DFT results

At the r2SCAN+rVV10 level, 6-atom silver cluster on the (110) surface of molybdenum (lowest flat-lying form) shows a shortest Ag-Ag distance within the cluster of 2.84 Å, a shortest distance to a surface Mo atom of 2.72 Å, a net Bader charge on the cluster of -1.30 e, a net Hirshfeld spin moment on the cluster of 0.0 μB and an adhesion energy against the free cluster frozen in this shape (positive if bound) of 11.15 eV.

At the LAK on r2SCAN geometries level, phosphorus-doped SiGe (F-43m) with a dopant concentration of 2.2×10²⁰ atoms/cm³ (0.926% of the germanium replaced) (ordered alloy, periodic array of neutral dopants, at the undoped r2SCAN lattice, no spin-orbit coupling) (remark: the same calculation in HSE06 missed its lab check) shows a calculated change in the band gap on doping (between the host-like band edges) of -0.013 eV.

According to LAK on r2SCAN geometries, an O atom (bonded to 1 In and 2 Ga; 3.15 Å from the defect) at an O vacancy (charge +2; the missing O was bonded to 1 In, 1 Ga and 1 Zn; nearest metals Zn at 2.1 Å, Ga at 2.4 Å, In at 2.5 Å, In at 3.0 Å and Zn at 3.0 Å) in amorphous In-Ga-Zn-O (In:Ga:Zn = 4:2:3) (remark: such values missed their lab check; a learned potential made the glass; the sign means little, as η is near 1) has a quadrupole coupling C_Q of ¹⁷O of 3.50 MHz.

According to PBE0-D3(BJ)//ωB97X-D3(BJ), gas-phase dissociative attachment (e + Pd(OH)2 → OH⁻ + Pd(OH)) (remark: not checked against measurements) has a thermochemical threshold energy at 0 K of 0.94 eV.

According to RPBE, a single Al adatom on Cu(111) (remark: the same calculation in r2SCAN+rVV10 missed its lab check on barriers) has a hopping diffusion barrier in the easiest direction of 0.044 eV.

According to r2SCAN, a Si–vacancy defect pair (SiAl–VO) in sapphire (Al2O3) (in its lowest form at each charge) (remark: the supercell may bias an open shell's anisotropy; not checked against measurements) has a slope of the formation energy with tensile biaxial strain in the (001) plane (charge -2, Fermi level at the valence band top) of -537 meV/%, a slope of the formation energy with tensile strain under uniaxial stress along [100] (charge -2, Fermi level at the valence band top, minimum over orientations) of -260 meV/% and a slope of the formation energy with tensile strain under uniaxial stress along [100] (charge -2, Fermi level at the valence band top, maximum over orientations) of -80 meV/%.

According to r2SCAN+rVV10, TiN(100) from a bare start, with 1.4 N per nm² substituted, each by 3 Cl (0.71 nm² cell) has a mean Bader charge (added Cl bonded to 1 Ti) of -0.63 e and a mean Cl-Ti bond length (added Cl bonded to 1 Ti) of 2.284 Å.

At the harmonic transition-state theory on RPBE//rev-vdW-DF2 level, the reaction SiC* → C* + Si* on Si-terminated TaSi2(10-12) (remark: the saddle has no imaginary mode on a rigid slab; the surface itself rearranges) shows a log10 of the forward rate constant in s⁻¹ (200 °C) of 0.3, a log10 of the forward rate constant in s⁻¹ (300 °C) of 2.5 and a log10 of the forward rate constant in s⁻¹ (400 °C) of 4.1.

At the PBEsol ΔSCF on r2SCAN+rVV10 geometries level, a Cl atom (in Cl2Si; bonded to Si, and to Ir of the surface) of reacted SiHCl3 (split into Cl2Si (on Ir and O), H (on O) and Cl (on Ir)) on (111) surface of iridium with 25% of its fcc hollows occupied by oxygen in a 2×2 superstructure (coverage 0.98 per nm²) (remark: its lab check passed, but had no case like this; other products may be lower) shows a core-level Cl 2p3/2 binding energy (from the Fermi level, calibrated to one measured line) of 198.96 eV.

At the r2SCAN level, wurtzite GaN alloyed with Nd at 4.17% of the cation sites (stress-free, one quasi-random Ga46Nd2N48 cell) (remark: not checked against measurements) shows a longitudinal sound speed along c at open circuit of 7.75 km/s.

At the ωB97M-V//r2SCAN+rVV10 level, the reaction NH2* + EtOH → OEt* + NH3 (EtOH = ethanol) on amorphous Si3N4 with 4.3 NH2 and 4.3 NH per 100 Å² of surface (1.16 nm² cell) (remark: not checked against measurements; its edge-sharing tetrahedra may be unusually reactive; one patch of a glass that a learned potential made; the slab has a lower form) shows a reaction energy (from the separated reactants to the adsorbed products) of -1.27 eV, a reaction energy (from the separated reactants to the separated products) of -0.75 eV and a desorption energy of the gaseous product of 0.51 eV.

At the r2SCAN+rVV10 level, Al-substituted, oxygen-deficient TiO2 (α-PbO2 type, 2 Ti replaced and 1 O removed per 8 f.u.) (lowest arrangement found, stress-free, space group P1) (remark: not checked against measurements; a lower form of the α-PbO2-type cell exists; the α-PbO2-type cell's phonons weren't tested) shows a mean bond length of Al of 1.839 Å, an effective coordination number of Al of 4.9, a mean bond length of Ti of 1.927 Å and an effective coordination number of Ti of 5.3.

According to B2GP-PLYP-D3(BJ)//ωB97X-D3(BJ), the gas-phase dissociative ionization e⁻ + SiH3(OtBu) → SiH3 + OtBu⁺ (rearranged) + 2 e⁻ (remark: not checked against measurements) has a thermochemical threshold energy at 0 K of 10.58 eV.

At the PBE0-D3(BJ)//ωB97X-D3(BJ) level, the gas-phase dissociative electron attachment e⁻ + SiF(OSiH3) → Si(OSiH3)⁻ + F (remark: not checked against measurements) shows a thermochemical threshold energy at 0 K of 5.47 eV.

At the r2SCAN+rVV10 with HSE06 band edges + a hydrogenic model with r2SCAN's band mass level, F on O's site in alpha-SnO (P4/nmm) (in the growth that favours it most, with chemical potentials relative to the elements of -3.67 eV for F and -2.93 eV for O) (remark: an unsure finite-size correction; not checked against measurements) shows a formation energy with Fermi level at valence band top (charge 0) of 0.54 eV.

According to r2SCAN+rVV10, Ga/F co-substituted polar orthorhombic Hf0.5Zr0.5O2, Ga at 6.25% of the cation sublattice and F at 3.12% of the anion sublattice (stress-free, one quasi-random Hf15Zr15Ga2O62F2 cell, uniform polarization reversal through the tetragonal structure) (remark: this method missed its lab check; the tetragonal structure is distorted; real films switch at far lower fields) has an intrinsic coercive field from the path's steepest slope (forward) of 12.7 MV/cm and an intrinsic coercive field from the path's steepest slope (backward) of 8.9 MV/cm.